Computed values

ordered ZrTe0.75Se0.25 (#6); mBEEF; N(E) within ~0.4 eV of E_F: 0.429 states/eV per atom
Pb7S2Se2Te3 (#2), neutral Se_Te defect (site 2 of 2), 28-atom supercell, referenced to the pure elements; PET-OMat-S (machine-learned potential); E_f: -0.31 eV
Au-Cu compound AuCu4 (#87), (1 1 0) surface plane, 12.4-Å-thick slab; DFT-LDA; E_vac − E_F: 4.52 eV
ordered GeSe0.25Te0.75 (#26), Sb_Ge defect (next to 1 Se), Sb doping level: 6.25%; hybrid DFT (HSE06); calculated largest energy gap near the Fermi level: 0.235 eV; calculated electronic gap between occupied and empty levels: 0.000 eV
β-Ge3N4 (P63/m), Ag substituting for Ge, 5.56% Ag; DFT (r2SCAN); length of lattice vector a: 8.057 angstrom; unit cell dimension c: 3.102 angstrom; average bond length at the dopant site (4 nearest neighbors): 2.052 angstrom; change in cell volume per atom: 1.795 %
Ba-Pt-Au-Bi compound BaPtAuBi2 (#11), (1 0 0) surface plane, 10.0-Å-thick slab; DFT (r2SCAN); N(E) within ~0.2 eV of E_F: 0.398 states/eV per atom
Cu3Au-type MnPt3, Ta_Mn defect, substitution level 1/8; hybrid DFT (HSE06); spin polarization P close to the Fermi level: 5.65 %; total magnetic moment per cell: 37.74 μ_B; max. atomic spin moment m_s: 4.393 μ_B
Ag5InF8 (I-4), neutral Ag vacancy (11-fold site), 28-atom cell; HSEsol (remark: doubtful); calculated largest energy gap near the Fermi level: 1.167 eV
Ti-Ni-Zn compound TiNi3Zn2 (#164), (10-10) surface plane, 7.1-Å-thick slab; hybrid DFT (HSE06); N(E) within ~0.2 eV of E_F: 0.467 states/eV per atom
Ta-Cr compound Ta8Cr (#139); DFT (PBEsol) (remark: without LO-TO splitting); highest optical phonon frequency at Γ: 196 cm^-1
Pd2InF8 (palladium indium fluoride) (#12), neutral V_F defect (site 3 of 3), 33 atoms per supercell; DFT (PBEsol) (remark: doubtful: the average over energy may be far from the value at the Fermi level itself, and can even change the other way); N(E) within ~0.4 eV of E_F: 0.269 states/eV per atom
NaFe2BiO6 (R3); N12-SX; calculated largest energy gap near the Fermi level: 0.476 eV; calculated electronic gap between occupied and empty levels: 0.476 eV; max. atomic spin moment m_s: 3.928 μ_B
LiGeBiTe3 (P3m1), neutral Te-on-Bi antisite, 24-atom cell, from the pure elements; DFT-LDA (remark: doubtful: it includes the strain energy of another functional's geometry); E_f: 1.29 eV
CdCs2GeO2S2 (#5); SCAN+rVV10 (remark: doubtful: it includes the strain energy of another functional's geometry); enthalpy of formation: -1.36 eV/atom
La2Au4Ga3Sb (lanthanum gold gallium antimonide) (#115), neutral V_La defect, 30-atom supercell, referenced to the pure elements; hybrid DFT (HSE06) (remark: doubtful: it includes the strain energy of another functional's geometry); E_f: 4.30 eV
CsCl-type RhIn (Pm-3m), Sb substituting for Rh, 1 in 16; DFT (PBEsol); substitution energy E_sub: 3.11 eV
ScGaO3 (C2/c), (001) surface, 10.6 Å film; HISS; calculated energy band gap: 5.53 eV
Hf-Au-Cu-Zn compound HfAuCuZn (#216), (1 1 0) surface plane, 6.7-Å-thick slab; MVS; N(E) within ~0.2 eV of E_F: 0.595 states/eV per atom
Y-Sc-Pd compound YSc2Pd3 (#123), (1 1 0) surface plane, 4.7-Å-thick slab; hybrid DFT (HSE06); calculated energy band gap: 0.00 eV
CaMn2As2 (P-3m1), Se substituting for As, 1 in 12; hybrid DFT (HSE06); calculated electronic gap between occupied and empty levels: 0.000 eV
Ti3Te (titanium telluride) (#221), (1 1 1) surface plane, 14.1-Å-thick slab; DFT-LDA; E_vac − E_F: 3.66 eV
LaMn6Sn4Ge2 (lanthanum manganese tin germanide) (#191); DFT-LDA; N(E) within ~0.4 eV of E_F: 0.624 states/eV per atom; spin polarization P close to the Fermi level: -13.14 %; max. atomic spin moment m_s: 2.465 μ_B
Rh2NiInC (rhodium nickel indium carbide) (#123); PET-OMat-S (machine-learned potential); atomic volume: 13.2 Å3/atom
TiNbGaC (titanium niobium gallium carbide) (#164); DFT (PBEsol); N(E) within ~0.4 eV of E_F: 0.339 states/eV per atom
MgCd2Hf3N6 (magnesium cadmium hafnium nitride) (#157); SevenNet-l3i5 (machine-learned potential); aggregate shear-wave velocity V_S: 2.389 km/s; θ_D from the mean sound velocity: 337.2 K
K2SrCr2O8 (potassium strontium chromium oxide) (#166), neutral V_Sr defect, 52 atoms per supercell; GAM (remark: doubtful: the cell's symmetry or starting geometry may have kept it from a lower structure); calculated largest energy gap near the Fermi level: 2.619 eV; calculated electronic gap between occupied and empty levels: 0.000 eV
C6Ge2Si3Sn (#1); hybrid DFT (HSE06) (remark: doubtful: it includes the strain energy of another functional's geometry); enthalpy of mixing ΔH_mix from the Cm end members GeSi2C3 and GeSn2C3: 65.37 meV/atom
AsGa4In3Sb6 (#1), neutral V_Sb defect (site 2 of 6), 28 atoms per supercell; DFT (r2SCAN); calculated electronic gap between occupied and empty levels: 0.000 eV
Ni-In compound Ni3In (#139), (1 0 0) surface plane, 5.7-Å-thick slab; BEEF-vdW (remark: doubtful: it includes the strain energy of another functional's geometry); surface energy per unit area: 1.58 J/m^2
BrH2ISr2 (#99), neutral Br_i defect, 24 atoms per supercell; r2SCAN+rVV10; calculated largest energy gap near the Fermi level: 2.453 eV; calculated electronic gap between occupied and empty levels: 1.125 eV
AsP5 (#8), freestanding sheet, N = 3 layers; r2SCAN+rVV10 (remark: doubtful); ionization potential: 5.09 eV
CoI2O6 (#4), S_O defect (site 1 of 6), substitution level 1/24; DFT (PBEsol); substitution energy E_sub: 2.23 eV